Computed values

When TlY3Se5 (P21/m) is calculated with r2SCAN+rVV10, the magnetic moment is 0.00 μB/atom.
When KIrO3 (Fd-3m) is calculated with GGA-PBE, the magnetic moment is 0.07 μB/atom.
When AgBS3 (Pna21) is calculated with r2SCAN meta-GGA, the magnetic moment is 0.00 μB/atom.
We ran r2SCAN+rVV10 on NpPd2Te (Fm-3m) and found that its magnetic moment is 0.00 μB/atom.
We ran r2SCAN meta-GGA on HfNi2Zn (Fm-3m) and found that its magnetic moment is 0.00 μB/atom.
When YCo2Si2 (I4/mmm) is calculated with r2SCAN meta-GGA, the magnetic moment is 0.00 μB/atom.
We ran GGA-PBE on CaMnF5 (C2/c) and found that its magnetic moment is 0.00 μB/atom.
We ran r2SCAN meta-GGA on V2SI2 (Fddd) and found that its magnetic moment is 0.00 μB/atom.
We ran r2SCAN+rVV10 on Mn2CrTe3 (P63/mcm) and found that its magnetic moment is 0.67 μB/atom.
When breathing pyrochlore CuInCr4Se8 is calculated with r2SCAN meta-GGA, the magnetic moment is 0.86 μB/atom.
When K2NiC2 (P-3m1) is calculated with r2SCAN+rVV10, the magnetic moment is 0.00 μB/atom.
We ran GGA-PBE on GdNi3Sn2 (P6/mmm) and found that its magnetic moment is 1.21 μB/atom.
When L12 ScPd3 (Pm-3m) is calculated with GGA-PBE, the magnetic moment is 0.00 μB/atom.
We ran r2SCAN+U on CsKVF7 (Pmmn) and found that its magnetic moment is 0.00 μB/atom.
When AuInTe2 (P42/mbc) is calculated with r2SCAN+rVV10, the magnetic moment is 0.00 μB/atom.
We ran r2SCAN meta-GGA on Ra3Cd2O3S2 (R3m) and found that its magnetic moment is 0.00 μB/atom.